Computed values

Mo3CAs [Cmcm]; DFT (PBEsol); calculated band gap 0.00 eV
Ti2Br3ClI2 [No. 6], +4.5% shear strain between [001] and [010]; HSE06+D3; calculated band gap 1.59 eV
CdS (cadmium sulfide) [No. 136]; r2SCAN meta-GGA; calculated band gap 1.71 eV; vs experiment: CdS (P63mc): band gap 2.42 eV (bulk)
Sr2LiZn2Sb3 [P63/mmc], at 0.5 GPa; B3LYP (remark: doubtful); calculated band gap 0.24 eV
Mg3S2Te [No. 164], -1% uniaxial strain along [11-20]; LAK; calculated band gap 0.59 eV
YHf3N4 [No. 194]; HSE06 hybrid DFT; calculated band gap 0.00 eV
CoCu2Al4 [No. 12]; HISS; calculated band gap 0.00 eV
Pb4SrTe5 [No. 166]; HSE06 hybrid DFT; calculated band gap 1.47 eV